SevenNet-l3i5 (machine-learned potential) run on Mn (Im-3m) finished: energy difference ΔE with respect to the P4132 phase = 77.96 meV/atom